* Pd5Se4 [P21/c], (001) surface, 10.8 Å film: optB88-vdW electronic density of states near the Fermi level (within about 0.2 eV) 0.414 states/eV per atom